Simulation summary

GaInO₃ II, under an applied pressure of 9 GPa by PBEsol -> volume change -4.280 %
wurtzite cadmium(II) selenide, under an applied pressure of 2 GPa by PBEsol -> volume change -3.463 %
alpha-molybdenum diboride (space group P6/mmm, hexagonal), under an applied pressure of 20 GPa by PBEsol -> volume change -5.437 %
alpha-titanium, under an applied pressure of 6 GPa by PBEsol -> volume change -4.522 %
hcp La (space group P63/mmc), at 2 GPa by r2SCAN -> volume change -7.368 %
α-GeTe (space group R3m), at 4.5 GPa by PBEsol -> volume change -7.659 %
lithium niobite (space group P6₃/mmc, hexagonal), under an applied pressure of 16 GPa by PBEsol -> volume change -8.111 %
AlB2-type TaB2 (space group P6/mmm), at 3 GPa by PBEsol -> volume change -0.920 %
hexagonal cadmium(II) telluride, under an applied pressure of 4.5 GPa by r2SCAN -> volume change -8.634 %
2H-CuInO2 (space group P63/mmc), at 8 GPa by PBEsol -> volume change -5.500 %
AlBP₂ (space group P-4m2, tetragonal), under an applied pressure of 15 GPa by PBEsol -> volume change -10.06 %
CaSb₂Zn₂ (space group P-3m1, trigonal), under an applied pressure of 1.5 GPa by r2SCAN -> volume change -2.799 %
calcite (calcium carbonate), under an applied pressure of 5 GPa by r2SCAN -> volume change -5.435 %
ilmenite-type MgGeO3 (space group R-3), at 8 GPa by PBEsol -> volume change -4.059 %
NiAs-type PtSn (space group P6₃/mmc, hexagonal), under an applied pressure of 4 GPa by PBEsol -> volume change -2.515 %
lithium zinc thiophosphate (space group I-4, tetragonal), under an applied pressure of 3 GPa by PBEsol -> volume change -7.705 %
stishovite (SiO2) (space group P42/mnm), at 16 GPa by PBEsol -> volume change -4.811 %
dibarium nitride (space group R-3m, rhombohedral), under an applied pressure of 0.5 GPa by r2SCAN -> volume change -2.363 %
AlB2-type yttrium diboride, under an applied pressure of 12 GPa by PBEsol -> volume change -5.990 %
3R-copper aluminum dioxide, under an applied pressure of 16 GPa by PBEsol -> volume change -7.559 %
NiAs-type SnCu (space group P63/mmc), at 4 GPa by PBEsol -> volume change -3.849 %
osmium (space group P6₃/mmc, hexagonal), under an applied pressure of 3 GPa by PBEsol -> volume change -0.679 %
θ-Al₂Cu, under an applied pressure of 3 GPa by PBEsol -> volume change -2.582 %
β-plumbic oxide (space group P4₂/mnm, tetragonal), under an applied pressure of 1.5 GPa by r2SCAN -> volume change -1.081 %
CaP₂Zn₂ (space group P-3m1, trigonal), under an applied pressure of 20 GPa by PBEsol -> volume change -16.68 %
AlAs₂Ga (space group P3m1, trigonal), under an applied pressure of 8 GPa by PBEsol -> volume change -8.717 %
AlB2-type titanium diboride, under an applied pressure of 3 GPa by PBEsol -> volume change -1.109 %
AlNaSi (space group P4/nmm, tetragonal), under an applied pressure of 2 GPa by PBEsol -> volume change -4.215 %
zircon-type lutetium vanadate (space group I4₁/amd, tetragonal), under an applied pressure of 9 GPa by PBEsol -> volume change -5.229 %
anti-La2O3-type Mg₃Sb₂, under an applied pressure of 2 GPa by PBEsol -> volume change -3.975 %
ferroelectric LiNbO3 (space group R3c), at 16 GPa by PBEsol -> volume change -10.26 %
tetragonal zirconium(II) hydride, under an applied pressure of 8 GPa by PBEsol -> volume change -5.105 %